* Ag6ReBr12 (R-3): r2SCAN+rVV10 volume 26.6 A^3/atom
* ferrite (elemental iron): r2SCAN unscreened intraband plasma energy 6.99 eV, lowest plasmon excitation energy 6.95 eV, Q_LSP (−ε′/ε″) at 633 nm 0.01, solar absorptance αs (opaque) 40 %, daylight transmission at 10 nm thickness 26 %, interband ε2 averaged over 800–2500 nm 9.7; vs observed: plasma energy 3.94 eV (from infrared Drude fit, optical)
* RhPt (R-3m): r2SCAN free-carrier plasma frequency 7.85 eV, rms Fermi velocity ⟨v_F²⟩^(1/2) 4.73 ×10⁵ m/s, ρλ 4.15 ×10⁻¹⁶ Ω m², plasma frequency along the direction where it is lowest 6.87 eV, max. plasma freq. 8.30 eV, resistivity–mean free path product along the best axis 3.73 ×10⁻¹⁶ Ω m²
* SrPt2SnSb (P2_1/m): r2SCAN perceptual lightness L* 79, a* 3, b* value 10, C* value in CIELAB color space 10